Computed values

When TiTa3B4 (space group Pmm2) is calculated with r2SCAN meta-GGA, the ħω_p (minimum over directions) is 3.38 eV, the maximum plasma frequency over all directions is 4.78 eV, the ħω_p,a is 4.78 eV, the b-axis plasma frequency is 3.61 eV, the c-axis plasma frequency is 3.38 eV and the root mean square Fermi velocity is 5.48 10⁵ m/s.